DFT results

compound & symmetry & method & energy of the cheapest swap of two unlike atoms [eV] \\
\hline
L12 yttrium trialuminide & #221 & r2SCAN meta-GGA & 3.49 \\